formula  space group  case  method  remark  result
the gas-phase reaction CH3CH(CH3)NCHCHNC(CH2)CH3 → CH3C(CH2)NCHCHNH + CH3CHCH2  -  -  ωB97M-V//PBE0-D3(BJ)  not checked against measurements  molar enthalpy of reaction at 298 K 93.0 kJ mol⁻¹
gaseous c-C5F8  -  name: octafluorocyclopentene  ωB97M-V without VV10//ωB97X-D3(BJ)  -  molecular dipole moment 1.04 D; α_iso (static, electronic) 9.47 Å3
SiOCH model surface of methylated a-SiO₂ (2.8 Si-CH₃/nm², 1.4 OH/nm²)  -  bis(cyclopentadienyl)ruthenium adsorbed on a full inhibitor layer of acetic acid (bound by AcOH + OH* → C2H3O2* + H2O; 0.7 per nm²), supercell area 1.45 nm², p_gas = 10 Pa  transition-state theory on r2SCAN+rVV10  not checked against measurements; one patch of a glass that a learned potential made; the slab may have a lower form; with estimated vibrations  log10 of the equilibrium site occupancy (fraction of sites) by the intact molecule at 250 °C, neglecting reactions -7.7
gas-phase dissociative electron attachment e⁻ + SnF4(py) → SnF3(py)⁻ (as loosely held pieces) + F  -  py: pyridine  PBE0-D3(BJ)//ωB97X-D3(BJ)  not checked against measurements  thermochemical threshold at 0 K 1.14 eV
non-polar orthorhombic HfO₂ (space group Pbcn) doped with 6.25 cat.% Al and charge-balanced by oxygen vacancies on 1.56% of oxygen sites  -  epitaxially strained to the (001) plane of the polar phase at -3% biaxial strain, in its own lowest-energy orientation, single Hf₃₀Al₂O₆₃ SQS  PBEsol  not checked against measurements  shortest pseudocubic lattice parameter 4.848 angstrom; median of the three pseudocubic lattice parameters 5.062 angstrom; largest pseudocubic lattice parameter 5.742 angstrom
monoclinic zirconium oxide  -  Oᵢ–Oᵢ complex, charge +1, spin 1/2, about C1 symmetry, nucleus: Zr with 8 O at 2.10 to 2.28 Å, 2.22 Å from the atom with the most spin  HSE06  the isotropic part is numerically unsure by about 3 MHz; the isotropic part lacks core polarization  ⁹¹Zr isotropic hyperfine coupling constant 8.39 MHz
coherent, periodic (001) multilayer of perovskite-phase SrTiO₃ and BaTiO₃  -  1 and 1 cation planes in turn, stress-free, space group Cm, pseudocubic axes a ≤ b  r2SCAN+rVV10  not checked against measurements; the cell is polar, so this may be a frozen ferroelectric's response; omits the quantum motion that keeps real SrTiO3 non-polar  formal-charge ionic polarization 18.1 μC cm⁻²
a-In–Ga–Zn–O with cation ratio In:Ga:Zn = 1:2:1  -  O atom (bonded to 3 In and 1 Zn; 3.65 Å from the defect) at an O vacancy holding one H (charge +1; as H on metal; the missing O was bonded to 1 In, 1 Ga and 1 Zn; nearest metals Ga at 1.7 Å, Zn at 1.9 Å, In at 2.9 Å, Zn at 3.5 Å and Ga at 3.5 Å)  LAK on r2SCAN geometries  such values missed their lab check; a learned potential made the glass; includes a lasting rearrangement of the glass  C_Q (e²qQ/h) of ¹⁷O -2.53 MHz
conversion of adsorbed CH₂C(CH)O and adsorbed oxygen into adsorbed CHC(CH)O and adsorbed OH on Ru(10-15)  -  -  RPBE//rev-vdW-DF2  -  transition-state energy relative to the separately adsorbed reactants 1.87 eV
low-density amorphous InGaZnO₄ (5.53 g/cm³)  -  Ga atom (neighbours O at 1.82, 1.84, 1.85 and 1.99 Å; nearest metal Zn at 3.13 Å; 2.27 Å from the defect) at an O vacancy (charge +2; the missing O was bonded to 1 Ga and 2 Zn; nearest metals Zn at 2.2 Å, Ga at 2.3 Å, Zn at 2.5 Å, Zn at 3.1 Å and Ga at 3.7 Å)  HSE06 ΔSCF on r2SCAN geometries  not checked against measurements; a learned potential made the glass; without the cell's charged background, about 0.2 eV higher per unit of positive charge  Ga 2p BE shift vs. mean Ga BE of the defect-free film 0.09 eV
R3m InGaZnO₄ with 25% of the Zn atoms replaced by Si (3.1×10²¹ cm⁻³)  -  gallium and zinc occupying different crystal layers, neutral dopant superlattice, r2SCAN cell parameters of the undoped host, SOC excluded  TASK on r2SCAN geometries  the same calculation in HSE06 missed its lab check  electron conductivity effective mass 0.857 m0; unscreened free-carrier plasma energy 3.14 eV
HfZrO4  Pc  interstitial H, net spin 1 μB at charge 0 and 0 μB at charge -1  HISS  one charge is never the lowest (negative U)  total mass-weighted distortion ΔQ (0/-1) 5.74 amu^½ Å; maximum displacement of any atom between the q = 0 and q = -1 geometries 0.69 angstrom
CuAl2  I4/mcm  F trapped at a vacancy of Al, F next to 2 Al  r2SCAN  -  minimum F-Al distance 1.83 angstrom; shortest distance from F to the ideal lattice position of a remaining Al atom 1.56 angstrom; d(F–nearest vacant Al site) 2.0 angstrom
dissociation of gaseous ZrF into Zr and F atoms  -  -  ωB97M-V//ωB97X-D3(BJ)  not checked against measurements; a ground state's spin is unsure; an atom's spin-orbit lowering may be too small  ΔE_diss(0 K) 6.36 eV
wurtzite gallium mononitride  P6₃mc  V_N–Sc_Ga complex, net spin moment: 1 μB for charge +2, 0 μB for charge +1  DD-r2SCAN + one-dimensional multiphonon theory with HSE06 coupling  such values missed their lab check badly, and real capture can be far faster  direct multiphonon hole capture cross-section at room temperature, charge state +1 7.3e-17 cm²
wurtzite Zn0.67Mg0.33O with Se on 2.08% of the anion sites  -  stress-free, one quasi-random Zn32Mg16O47Se cell  LDA  not checked against measurements  vL along c at constant D 6.77 km s⁻¹
elemental silicon-I  -  Hᵢ–C_Si complex, net spin moment: 0 μB for charge +1, 1 μB for charge 0  HISS  such barriers missed their lab check, and real ones can be far lower  height of the crossing point above the initial-state minimum in the configuration coordinate diagram, hole capture at q = 0 0.07 eV; Marcus-theory energy barrier to hole capture, initial charge 0 0.13 eV
a-TiO₂ with an OH site density of 4.1 sites/nm²  -  reaction C6H6N* + H2 → aniline + H* at a full inhibitor layer of aniline (bound by aniline + OH* → C6H6N* + H2O; 2.7 per nm²), supercell area 1.46 nm², p_gas = 10 Pa  transition-state theory on HSE06-D3(BJ)//r2SCAN+rVV10  r2SCAN+rVV10 missed its lab check on layers' densities and losses; one patch of a glass that a learned potential made  Arrhenius activation energy of the reaction from the adsorbed state at 250 °C 1.12 eV; log10 of the forward rate constant from the adsorbed state (s⁻¹) at 250 °C -0.3; log10 of the reverse rate constant in s⁻¹ at 250 °C 6.7; Arrhenius activation energy for desorption of the gaseous product at 250 °C 1.16 eV; log10 k_des (k_des in s⁻¹) for the gaseous product at 250 °C 6.8; log10 of the reaction probability per surface collision at 250 °C -13.1
clean Si-Co-Si trilayer-terminated CoSi₂(111)  -  C atom (in CH3; bonded to 3 H, and to Si of the surface) of reacted AlMe2(OiPr) (split into C4H10AlO (on Co and Si) and CH3 (on Si)), coverage 0.91 × 10¹⁴ cm⁻²  PBEsol ΔSCF on r2SCAN+rVV10 geometries  its lab check passed, but had no case like this; other products may be lower  C 1s XPS peak position on a Fermi-referenced binding-energy scale calibrated with one measured line 283.51 eV
gaseous [V(OEt)4]2  -  -  PBE0-D3(BJ)  a ground state's spin is unsure  energy of the broken-symmetry singlet relative to the triplet 0.4 kJ mol⁻¹
amorphous indium zinc oxide with an atomic In:Zn ratio of 1:3  -  H atom (neighbours Zn at 1.61 Å (which has 3 O), Zn at 1.86 Å (4 O); nearest O at 2.61 and 2.65 Å) at interstitial H (charge -1; as H on metal; nearest metals Zn at 1.6 Å, Zn at 1.9 Å, In at 2.9 Å, Zn at 3.0 Å and Zn at 3.0 Å)  r2SCAN  such values missed their lab check, which had only other elements; a learned potential made the glass; usually not the lowest form at this charge  nuclear quadrupole coupling constant C_Q of ²H 0.064 MHz; asymmetry parameter η of the electric field gradient tensor 0.19
the gas-phase dissociative ionization e⁻ + Mo(MeCp)(CO)(NO) → Mo(MeCp)(CO) + NO⁺ + 2 e⁻  -  -  B2GP-PLYP-D3(BJ)//ωB97X-D3(BJ)  not checked against measurements; a ground state's spin is unsure; spin-contaminated  thermochemical threshold at 0 K 13.27 eV
yttrium tetraboride  P4/mbm  r²SCAN geometry  PBEsol + Boltzmann transport with a constant relaxation time  the same calculation in r2SCAN missed its lab check on Hall coefficients for a constant mean free path; so anisotropic that a polycrystal's value can lie far from the mean  ordinary Hall coefficient for B ∥ a and ωcτ ≪ 1 at 295 K (RH < 0 for electrons) -4.43 ×10⁻¹⁰ m³/C; RH (ordinary, B → 0, B ∥ c, T = 295 K, negative if electron-like) -20.5 ×10⁻¹⁰ m³/C; ordinary Hall coefficient R0 in the weak-field limit at 295 K, averaged over directions (negative for electron-like carriers) -9.81 ×10⁻¹⁰ m³/C
Pca21-phase ZrO₂ with Ce on 12.5% of cation sites, the Ce dopants taking adjacent cation planes normal to the polar phase's c axis in succession  -  Zr₂₈Ce₄O₆₄ cell relaxed to zero stress, spatially uniform P reversal passing through the tetragonal configuration  r2SCAN+rVV10  not checked against measurements  polarization reversal barrier 16.6 meV per formula unit; E_reversed − E_initial (dopants fixed in place) 0.0 meV per formula unit; half the switched polarization along c 46.9 μC cm⁻²
an interstitial N2 molecule in amorphous In-Ga oxide (In:Ga = 2:1)  -  at a site beside a void where it rests at charge 0 as an N2 molecule, with N bonded to In at 2.58 Å, and N bonded to no metal, Fermi level at the conduction band minimum, against N2 gas  HISS  a learned potential made the glass; not checked against measurements; without dispersion; one site in one model; includes a lasting rearrangement of the glass  ΔEf (charge 0) 0.83 eV
antipolar Pbca-Hf₀.₅Zr₀.₅O₂ with 3.12% of the host cations replaced by cadmium and 1.56% of the oxygen sites left vacant to compensate  -  zero pressure, one Zr₁₆Hf₁₅CdO₆₃ SQS  r2SCAN+rVV10  -  Cd effective coordination number 5.8; average bond distance of Cd to its bonded neighbors 2.281 angstrom; Hf effective coordination number 6.7; average bond distance of Hf to its bonded neighbors 2.128 angstrom; Zr effective coordination number 6.8; average bond distance of Zr to its bonded neighbors 2.148 angstrom
gas-phase reaction PdF2 → PdF + F  -  -  PBE0-D3(BJ)  spin-orbit coupling is treated only roughly; a ground state's spin is unsure  R(Pd-F_LG) in the reactant, LG = leaving group 1.864 angstrom; total Wiberg-Mayer bond index to the leaving ligand 0.63; inverse compliance constant of the breaking bond 384 N/m; QTAIM charge of the leaving ligand in the reactant -0.59 e; vertical bond dissociation energy, electronic energy only 301 kJ mol⁻¹
the gas-phase ion-pair formation e⁻ + Si(OEt)2 → Si(OEt)⁺ + OEt⁻ + e⁻  -  -  r2SCAN-D4//ωB97X-D3(BJ)  not checked against measurements  thermochemical threshold at 0 K 9.24 eV
neutral Ar atom interacting with a neutral Ta atom in vacuum  -  lowest state identified, atoms colliding head-on, vs. initial relative kinetic energy  scalar-relativistic Hartree-Fock  not checked against measurements; lacks spin-orbit coupling, which matters here  distance of closest approach r0 at E = 1 eV 2.418 angstrom; distance of closest approach r0 at E = 3 eV 2.062 angstrom; distance of closest approach r0 at E = 10 eV 1.728 angstrom; distance of closest approach r0 at E = 30 eV 1.421 angstrom; distance of closest approach r0 at E = 100 eV 1.099 angstrom
glassy Si₄O₅N₂  -  one CO molecule, passing through a ring of 6 Si, 3 N and 3 O at one cell's bottleneck, centered 2.05 Å from the nearest atom of the glass before gas insertion, closest approach O to O 2.47 Å  transition-state theory on r2SCAN+rVV10  not checked against measurements; a learned potential made the glass; for the intact gas, which may also react with the glass; uncertain by an order of magnitude or more; a real film may be far more permeable  common logarithm of that cell's permeation coefficient in mol/(m s Pa) for a dilute gas at 25 °C -37.6; common logarithm of that cell's permeation coefficient in mol/(m s Pa) for a dilute gas at 200 °C -29.5; common logarithm of that cell's permeation coefficient in mol/(m s Pa) for a dilute gas at 400 °C -25.3; common logarithm of that cell's permeation coefficient in mol/(m s Pa) for a dilute gas at 900 °C -21.0
gaseous RuFCl3⁺  -  doublet, cation of: trichlorofluororuthenium  ωB97X-D3(BJ)  -  Ru–F separation 1.766 angstrom; min. Ru-Cl distance (centre to ligand) 2.105 angstrom; longest Ru(center)–Cl(ligand) distance 2.117 angstrom; smallest Cl–Ru–Cl valence angle 101 °; largest Cl–Ru–Cl bond angle 105 °; minimum bond angle θ(Cl–Ru–F) 110 °
V_O-2H complex in a-InZnO with In:Zn = 1:5  -  per-site values, averaged  HSE06 (relaxed in HSE06)  a learned potential made the glass; not checked against measurements; the RPA puts such levels lower in energy  (0/2+) defect level below the bottom of the conduction band -0.52 eV; EC − ε(+2/0) after any downhill hop in each charge state -0.55 eV